Calculated properties

With PBE0-D3(BJ), we obtain for the gas-phase reaction SnF4(SMe2) → SnF4 + Me2S a Sn-S bond distance to the departing ligand in the reactant complex of 2.619 Å, a Wiberg-Mayer bond order to the leaving group (total) of 0.47, a relaxed bond stiffness (inverse compliance) of the bond being cleaved of 79 N/m, a Bader fragment charge of the leaving ligand before dissociation of 0.25 e and a D<sub>e</sub> (frozen fragment geometries) of 150 kJ mol⁻¹.